{"compound": "low-cristobalite SiO2(101) carrying 4.9 single (Q³) SiOH groups per 100 Å²", "system": "reaction O-SiH2(NMe2)* + H2O → O-SiH2(OH)* + HNMe2 (co-reactant's ligand exchange; following O-H* + SiH2(NMe2)2 → O-SiH2(NMe2)* + HNMe2; the grafted Si is bonded to one O of the surface), 1.63 nm² surface cell", "method": "r2SCAN+rVV10", "highest occupied level of the slab (after the step, with any gaseous product gone, relative to vacuum) [eV]": -8.09, "lowest unoccupied level of the slab (after the step, with any gaseous product gone, relative to vacuum) [eV]": -1.44, "change in the cell's outward dipole (after the step, with any gaseous product gone, from the surface before the step) [e Å]": -0.33}